Simulation summary

Formula; Space group; System; Theory; Remark; Substitution energy [eV]
trigonal TaSi2; P3212, no. 153; Cu substitutional on Si, on 1 of 18 sublattice sites; PET-MAD-S 1.6 (machine-learned potential); -; 0.9
triclinic GeBiTe3; P-1, no. 2; Ga substitutional on Ge, on 1 of 6 sublattice sites; GAM; doubtful: it includes the strain energy of another functional's geometry; -1.1
hexagonal MoTiB4; P6/mmm, no. 191; O substitutional on B, on 1 of 16 sublattice sites; r2SCAN; -; 1.1
orthorhombic ordered AlP0.875As0.125; Amm2, no. 38; Hg substitutional on Al (site 6 of 6), on 1 of 16 sublattice sites; r2SCAN; -; 2.7
tetragonal In2CuAsSe2; I-4m2, no. 119; Sb substitutional on Se, on 1 of 10 sublattice sites; HSE06; -; 1.8
tetragonal CdBeGeO4; I-4, no. 82; In substitutional on Ge, on 1 of 5 sublattice sites; r2SCAN; -; 3.7
tetragonal Ga3BP4; P-4m2, no. 115; Zn substitutional on Ga (site 2 of 2), on 1 of 12 sublattice sites; HSE06; doubtful: it includes the strain energy of another functional's geometry; 1.1
MgCd3Zn4O8; Pm; Ga substituting for Cd (site 3 of 3), 1 in 6; SevenNet-0 (machine-learned potential); -; -1.7
monoclinic MnZnY2O6; C2/m, no. 12; Fe substitutional on Mn, on 1 of 4 sublattice sites; HSE06; -; 1.7
TiTaCr4; F-43m; Zr substituting for Ti, 1 in 4; LDA; -; 0.5
CsCl-type CoTi; -; Si substitutional on Co, on 1 of 16 sublattice sites; r2SCAN; -; -0.3
rhombohedral Ru3Ti2Sb2; R3m, no. 160; As substitutional on Sb (11-fold site), on 1 of 14 sublattice sites; r²SCAN+rVV10; -; 0.2
orthorhombic HfTi2BaO6; Pmn21, no. 31; Rb substitutional on Ba, on 1 of 4 sublattice sites; SevenNet-0+D3(BJ) (machine-learned potential); -; 1.4
tetragonal GeSe2; I-42d, no. 122; Te substitutional on Se, on 1 of 32 sublattice sites; PBEsol; -; 0.5
monoclinic Pt7Ba3B2; C2/m, no. 12; C substitutional on B, on 1 of 6 sublattice sites; r2SCAN; -; 1.8
tetragonal Ga2ZnMn; P4/mmm, no. 123; Hg substitutional on Zn, on 1 of 8 sublattice sites; r2SCAN; -; 0.9
hexagonal Ti5Ge3; P63/mcm, no. 193; vanadium substitutional on Ti (8-fold site), on 1 of 20 sublattice sites; r²SCAN+SOC; doubtful: it includes the strain energy of another functional's geometry; 0.3
orthorhombic CdLi2SiO4; Pmn21, no. 31; Bi substitutional on Si, on 1 of 4 sublattice sites; PBEsol; doubtful: two programs disagree under PBEsol; 7.5
monoclinic ordered Sn0.5Ge0.5Te; C2, no. 5; Bi substitutional on Sn (site 2 of 3), on 1 of 9 sublattice sites; HSE06; doubtful: it includes the strain energy of another functional's geometry; 0.8
monoclinic Si7C3; Cm, no. 8; Al substitutional on Si (site 4 of 7), on 1 of 21 sublattice sites; r²SCAN+D3(BJ)-ATM; doubtful: it includes the strain energy of another functional's geometry; -0.3
YCu3Ga2; P63/mmc; Ge substituting for Ga, 1 in 12; SG4; doubtful: it includes the strain energy of another functional's geometry; -0.3
rhombohedral Ga5N2As2Sb; R3m, no. 160; Si substitutional on As (site 1 of 2), on 1 of 8 sublattice sites; r²SCAN+D3(BJ)-ATM; -; 1.2
Ba2TaRuO6; P4/mmm; N substituting for O (next to 2 Ta), 1 in 24; r²SCAN+rVV10; -; 3.6
triclinic ordered CdS0.5Se0.5; P-1, no. 2; P substitutional on S (site 1 of 2), on 1 of 9 sublattice sites; PBEsol; -; 1.9